Computed values

| compound | symmetry | case | functional | remark | result |
|---|---|---|---|---|---|
| rhodium silicide | No. 62 | Mo-for-Rh substitution (Mo_Rh), chemical-potential range limited by precipitation of the pure elements or by vacancies forming spontaneously, without other compounds as competing phases | PBEsol on r²SCAN geometries | not checked against measurements | heat of solution of bulk molybdenum at the Rh-rich limit 1.92 eV; heat of solution of bulk molybdenum at the Si-rich limit 0.15 eV |
| iridium dioxide | No. 136 | I interstitial (I_i), most stable site, I next to 3 O and 1 Ir, host Ir displaced off the lattice sites, I taken from I2 gas | RPBE on rescaled r²SCAN geometries | not checked against measurements; the small cell strains the interstitial, raising its energy | E_sol (no ZPE) 8.49 eV; zero-point-corrected dissolution energy (zero-point term from r²SCAN) 8.53 eV |
| Ga interstitial in a-WO3 | - | q = +3 e, Fermi level in mid-gap, arithmetic mean over the global-minimum sites of the cells | r2SCAN | not checked against measurements; a learned potential made the glass; the glass settled further in some cells | solution energy with bulk gallium as the reference state -5.20 eV; E_sol (ref. free Ga atom) -8.04 eV |
| titanium disilicide | No. 70 | K-for-Si substitution (K_Si), chemical-potential range limited by precipitation of the pure elements or by vacancies forming spontaneously, without other compounds as competing phases | r2SCAN | not checked against measurements | heat of solution of bulk potassium at the Ti-rich limit 4.69 eV; heat of solution of bulk potassium at the Si-rich limit 5.49 eV |
| extra Co atom in OSG (SiCOH) with a CH3:Si ratio of 1:3 | - | q = +1 e, Fermi level in mid-gap, arithmetic mean over the global-minimum sites of the cells | HSE06 on r²SCAN geometries | not checked against measurements; the glass is a bond-switching model | E_sol (ref. free Co atom) -1.56 eV |
| titanium silicocarbide | No. 194 | Au-for-Ti substitution (Au_Ti), lowest-energy inequivalent site | PBEsol on r²SCAN geometries | not checked against measurements | heat of solution of gold (references: bulk Au and bulk Ti) 4.35 eV |
| an extra Mo atom in amorphous GeSe | - | charge +6, Fermi level at mid-gap, mean over cells' lowest sites | DD-PBE0 on r²SCAN geometries | not checked against measurements; a learned potential made the glass; an electronic state is unsure | E_sol (ref. free Mo atom) -2.31 eV |
| amorphous GeSe | - | one He atom, at one cell's lowest site, centred 2.89 Å from the nearest atom of the undisturbed glass, closest contact He to Se 2.93 Å | r²SCAN on r²SCAN+rVV10 geometries | not checked against measurements; a learned potential made the glass | solution energy (relative to the free gas, negative if bound) 0.12 eV |
| trimolybdenum silicide | No. 223 | Zr-for-Mo substitution (Zr_Mo) | r2SCAN | not checked against measurements | heat of solution of zirconium (references: bulk Zr and bulk Mo) -0.07 eV |
| platinum dialuminide | No. 225 | Rh-for-Pt substitution (Rh_Pt), chemical-potential range limited by precipitation of the pure elements or by vacancies forming spontaneously, without other compounds as competing phases | r2SCAN | not checked against measurements | heat of solution of bulk rhodium at the Pt-rich limit 0.81 eV; heat of solution of bulk rhodium at the Al-rich limit -2.09 eV |
| a-Y2O3 | - | one H2 molecule, lowest-energy interstitial site of one cell, centre 1.55 Å from the nearest pristine host atom, shortest contact with the host H···O 2.40 Å | r²SCAN on r²SCAN+rVV10 geometries | not checked against measurements; a learned potential made the glass; bonds of the glass change; for the intact gas, which may also react with the glass | solution energy (relative to the free gas, negative if bound) 0.37 eV |
| a-Nb2O5 | - | one Kr atom, lowest-energy interstitial site of one cell, centre 2.92 Å from the nearest pristine host atom, shortest contact with the host Kr···O 3.17 Å | PBE0-D3(BJ) on r²SCAN+rVV10 geometries | not checked against measurements; a learned potential made the glass; bonds of the glass change | solution energy (relative to the free gas, negative if bound) -0.23 eV |
| Ir interstitial in a-Zn2SiO4 | - | q = +2 e, Fermi level in mid-gap, arithmetic mean over the global-minimum sites of the cells | DD-PBE0 on r²SCAN geometries | not checked against measurements; a learned potential made the glass | E_sol (ref. free Ir atom) -5.12 eV |
| N2 Ta1 Ti1 | No. 141 | Pd-for-N substitution (Pd_N), alloy with ordered site occupancies | PBEsol on r²SCAN geometries | not checked against measurements | solution energy of Pd relative to bulk Pd and N2 6.10 eV |
| MoP | P-6m2 | B trapped at a vacancy of Mo, B next to 3 P and 3 Mo, including the vacancy's formation, B taken from B2H6 with release of H2, removed Mo referred to the pure element | PBEsol on rescaled r²SCAN geometries | not checked against measurements | E_sol (no ZPE) 4.01 eV; zero-point-corrected dissolution energy (zero-point term from r²SCAN) 3.68 eV |
| zirconium diboride | No. 191 | Re-for-Zr substitution (Re_Zr), chemical-potential range limited by precipitation of the pure elements or by vacancies forming spontaneously, without other compounds as competing phases | r2SCAN | not checked against measurements; may not be converged with the cell's size | heat of solution of bulk rhenium at the Zr-rich limit 4.12 eV; heat of solution of bulk rhenium at the B-rich limit 0.92 eV |